Simulation summary

1. hexagonal KCuSe (P63/mmc, #194): r²SCAN average electron effective mass 0.14 m0
2. zinc-blende copper(I) bromide: r²SCAN average electron effective mass 0.21 m0 [lab value: electron mass 0.25 m_e (cubic (Td), single crystal)]
3. tetragonal SrGa2O4 (strontium gallate) (I-4, #82): r²SCAN average electron effective mass 0.40 m0
4. rhombohedral CsGeI3 (cesium germanium iodide) (R3m, #160): r²SCAN+rVV10 average electron effective mass 0.25 m0
5. tetragonal NaBiS2 (sodium bismuth sulfide) (I41/amd, #141): r²SCAN+rVV10 average electron effective mass 0.17 m0
6. BiBr (C2/m): r²SCAN+rVV10 average electron effective mass 0.24 m0
7. trigonal RbAu3S2 (P-3m1, #164): r²SCAN+rVV10 average electron effective mass 0.38 m0
8. CaAlSnN3 (R3m): r²SCAN average electron effective mass 0.49 m0
9. orthorhombic NaZnP (Pnma, #62): r²SCAN average electron effective mass 0.45 m0
10. orthorhombic barium hydride: r²SCAN+rVV10 average electron effective mass 0.64 m0
11. cubic LiTiCoSn (F-43m, #216): r²SCAN+rVV10 average electron effective mass 3.81 m0
12. CaAgVO4 (Cmcm): r²SCAN average electron effective mass 1.58 m0
13. orthorhombic LiIn2SbO6 (Pmn21, #31): r²SCAN average electron effective mass 0.30 m0
14. tetragonal Mg2NiH4 (magnesium nickel hydride) (I41/a, #88), carriers: electrons: HSE06 with spin-orbit coupling where it matters average electron effective mass 0.61 m0
15. AgMnIO6 (P312): r²SCAN+U average electron effective mass 0.62 m0
16. tetragonal Pd2OBr2 (I41/amd, #141): r²SCAN average electron effective mass 1.40 m0
17. LiCaFeN2 (P21/c): r²SCAN average electron effective mass 1.54 m0
18. cubic MgSc2Te4 (Fd-3m, #227): r²SCAN+rVV10 average electron effective mass 0.45 m0
19. cadmium silicon phosphide chalcopyrite: r²SCAN average electron effective mass 0.36 m0
20. tetragonal KMn2AsS (I4mm, #107): r²SCAN average electron effective mass 1.37 m0
21. Sb2(AsO4)(PO4) (P-1): r²SCAN average electron effective mass 1.84 m0
22. orthorhombic BaLaInTe3 (Imm2, #44): r²SCAN average electron effective mass 0.65 m0
23. tetragonal yttrium oxychloride: r²SCAN average electron effective mass 0.54 m0
24. 2H-Ge0.5Si0.5: r²SCAN+rVV10 average electron effective mass 0.27 m0
25. tetragonal NaTlSe2 (I4/mcm, #140): r²SCAN average electron effective mass 0.36 m0
26. orthorhombic SnO (tin monoxide) (Pca21, #29): r²SCAN average electron effective mass 0.50 m0
27. HfSeI2 (C2/m): GGA-PBE average electron effective mass 0.80 m0
28. P-copper tungsten sulfide: r²SCAN+D4 average electron effective mass 1.11 m0
29. tetragonal CuZn2InSe4 (I-4, #82): r²SCAN average electron effective mass 0.10 m0
30. Ba2PoO4 (I4/mmm): r²SCAN average electron effective mass 0.15 m0
31. AgMgScCl6 (P312): r²SCAN+rVV10 average electron effective mass 7.62 m0
32. rhombohedral GaGeTe (gallium germanium telluride) (R-3m, #166): r²SCAN+rVV10 average electron effective mass 0.22 m0